When the initial uptake of MoOCl4 after the inhibitor acetylacetone (enol) (100 Pa; a full layer wherever it stays) on bare Mo(110) versus amorphous SiO2 with 4.1 OH per nm² (precursor at 10 Pa) is calculated with transition-state theory on r2SCAN+rVV10 (no better than guessing on published processes) (remark: this method missed its lab check on sticking probabilities; first steps on ideal surfaces, not a film's selectivity; one patch of a glass that a learned potential made; the limits are for a further step that takes 1 s or no time; the slab has a lower form; this approach missed its lab check on selectivity; uptake on Mo(110) may be too high), the lower limit of log_10[R_uptake(Mo(110))/R_uptake(SiO2)] at 400 °C is -3.8, the lower limit of log_10[R_uptake(Mo(110))/R_uptake(SiO2)] at 550 °C is -5.5, the upper estimate of log10 of the uptake rate on Mo(110) relative to SiO2 at 400 °C is 1.8 and the upper estimate of log10 of the uptake rate on Mo(110) relative to SiO2 at 550 °C is 2.3.